[PBEsol] La5Mg (space group P4/mmm): rigidity modulus = 18 GPa, Young's modulus = 44 GPa
[r2SCAN+rVV10] HfP2S6 (space group R3): rigidity modulus = 15 GPa, Young's modulus = 37 GPa
[r2SCAN] Be2Mn2Al3Rh5Se16 (space group P2): rigidity modulus = 41 GPa, Young's modulus = 107 GPa
[r2SCAN+rVV10] ZnGeSe3 (space group C222): rigidity modulus = 23 GPa, Young's modulus = 58 GPa
[r2SCAN] KUS3 (space group Pnma): rigidity modulus = 23 GPa, Young's modulus = 60 GPa
[r2SCAN] EuZnGaSi5As2 (space group P-3m1): rigidity modulus = 53 GPa, Young's modulus = 129 GPa
[r2SCAN+rVV10] Pt2SnS6 (space group P-31m): rigidity modulus = 22 GPa, Young's modulus = 55 GPa
[r2SCAN] RuIr2ZnGa2Ge2 (space group Pnn2): rigidity modulus = 85 GPa, Young's modulus = 221 GPa
[r2SCAN+U] Cs2CoO3 (space group Cmcm): rigidity modulus = 14 GPa, Young's modulus = 36 GPa
[r2SCAN+U] Tl2CoMnO6 (space group R3): rigidity modulus = 63 GPa, Young's modulus = 166 GPa
[r2SCAN] MoOsB4 (space group Pmma): rigidity modulus = 267 GPa, Young's modulus = 629 GPa
[r2SCAN] ScTi3C3 (space group Pm-3m): rigidity modulus = 134 GPa, Young's modulus = 328 GPa